Computed values

Q: What does binary-encounter-Bethe (BEB) theory on G0W0 levels//ωB97X-D3(BJ) give for gaseous In(NMe2)3 (name: tris(dimethylamido)indium) (remark: not checked against measurements)?
A: The total ionization cross section at an incident electron energy of 8 eV is 0.0971 Å², the total ionization cross section at an incident electron energy of 10 eV is 1.16 Å², the total ionization cross section at an incident electron energy of 12 eV is 2.48 Å², the total ionization cross section at an incident electron energy of 15 eV is 5.31 Å², the total ionization cross section at an incident electron energy of 20 eV is 11.9 Å² and the total ionization cross section at an incident electron energy of 30 eV is 21.5 Å².

Q: What does binary-encounter-Bethe (BEB) theory on G0W0 levels//ωB97X-D3(BJ) give for gaseous Ta(OEt) (name: ethoxotantalum) (remark: not checked against measurements)?
A: The total ionization cross section at an incident electron energy of 8 eV is 1.15 Å², the total ionization cross section at an incident electron energy of 10 eV is 2.76 Å², the total ionization cross section at an incident electron energy of 12 eV is 4.06 Å², the total ionization cross section at an incident electron energy of 15 eV is 5.97 Å², the total ionization cross section at an incident electron energy of 20 eV is 8.89 Å² and the total ionization cross section at an incident electron energy of 30 eV is 12.5 Å².

Task: estimate the binary-encounter-Bethe (BEB) theory on Hartree-Fock orbitals with an ωB97M-V threshold result for gaseous Co(NH2)(chd) (name: amido(1,3-cyclohexadiene)cobalt) (remark: not checked against measurements; its ionization threshold is unsure; a ground state's spin is unsure).
Answer: total ionization cross section at an incident electron energy of 8 eV 0.370 Å², total ionization cross section at an incident electron energy of 10 eV 1.34 Å², total ionization cross section at an incident electron energy of 12 eV 2.31 Å², total ionization cross section at an incident electron energy of 15 eV 4.10 Å² and total ionization cross section at an incident electron energy of 20 eV 7.80 Å²

Q: What does binary-encounter-Bethe (BEB) theory on G0W0 levels//ωB97X-D3(BJ) give for gaseous MnMe(CO) (name: carbonyl(methyl)manganese) (remark: not checked against measurements; a structure keeps a stray imaginary mode)?
A: The total ionization cross section at an incident electron energy of 8 eV is 0.104 Å², the total ionization cross section at an incident electron energy of 10 eV is 0.378 Å², the total ionization cross section at an incident electron energy of 12 eV is 0.905 Å², the total ionization cross section at an incident electron energy of 15 eV is 1.97 Å², the total ionization cross section at an incident electron energy of 20 eV is 4.15 Å² and the total ionization cross section at an incident electron energy of 30 eV is 7.29 Å².

Q: What does binary-encounter-Bethe (BEB) theory on G0W0 levels//ωB97X-D3(BJ) give for gaseous In(MeCp)Me2 (name: dimethyl(methylcyclopentadienyl)indium) (remark: not checked against measurements)?
A: The total ionization cross section at an incident electron energy of 8 eV is 0.0385 Å², the total ionization cross section at an incident electron energy of 10 eV is 1.03 Å², the total ionization cross section at an incident electron energy of 12 eV is 2.29 Å², the total ionization cross section at an incident electron energy of 15 eV is 5.26 Å², the total ionization cross section at an incident electron energy of 20 eV is 11.1 Å² and the total ionization cross section at an incident electron energy of 30 eV is 19.4 Å².

Q: What does binary-encounter-Bethe (BEB) theory on Hartree-Fock orbitals with an ωB97M-V threshold give for gaseous CoCp(CNMe) (name: (cyclopentadienyl)(methyl isocyanide)cobalt) (remark: not checked against measurements)?
A: The total ionization cross section at an incident electron energy of 8 eV is 0.325 Å² and the total ionization cross section at an incident electron energy of 10 eV is 1.27 Å².

Q: What does binary-encounter-Bethe (BEB) theory on G0W0 levels//ωB97X-D3(BJ) give for gaseous BMe(NMe2)2 (name: bis(dimethylamino)(methyl)borane) (remark: not checked against measurements)?
A: The total ionization cross section at an incident electron energy of 8 eV is 0.00134 Å², the total ionization cross section at an incident electron energy of 10 eV is 0.433 Å², the total ionization cross section at an incident electron energy of 12 eV is 1.10 Å², the total ionization cross section at an incident electron energy of 15 eV is 3.08 Å², the total ionization cross section at an incident electron energy of 20 eV is 8.06 Å² and the total ionization cross section at an incident electron energy of 30 eV is 15.4 Å².

Task: estimate the binary-encounter-Bethe (BEB) theory on G0W0 levels//ωB97X-D3(BJ) result for gaseous MoO(NMe2)2 (name: bis(dimethylamido)oxomolybdenum) (remark: not checked against measurements).
Answer: total ionization cross section at an incident electron energy of 8 eV 0.534 Å², total ionization cross section at an incident electron energy of 10 eV 1.37 Å², total ionization cross section at an incident electron energy of 12 eV 2.54 Å², total ionization cross section at an incident electron energy of 15 eV 4.98 Å², total ionization cross section at an incident electron energy of 20 eV 10.1 Å² and total ionization cross section at an incident electron energy of 30 eV 17.5 Å²

Q: What does binary-encounter-Bethe (BEB) theory on G0W0 levels//ωB97X-D3(BJ) give for gaseous CuCp(py) (name: (cyclopentadienyl)(pyridine)copper) (remark: not checked against measurements)?
A: The total ionization cross section at an incident electron energy of 8 eV is 0.456 Å², the total ionization cross section at an incident electron energy of 10 eV is 1.40 Å², the total ionization cross section at an incident electron energy of 12 eV is 2.64 Å², the total ionization cross section at an incident electron energy of 15 eV is 5.71 Å², the total ionization cross section at an incident electron energy of 20 eV is 11.4 Å² and the total ionization cross section at an incident electron energy of 30 eV is 20.2 Å².